Calculated properties

1. Cs2BaZn4Ga4Sb8O32 (P2): HSE06 theoretical lowest direct bandgap 3.51 eV
2. PbK2Si3O9 (#176): HSE06 theoretical lowest direct bandgap 4.52 eV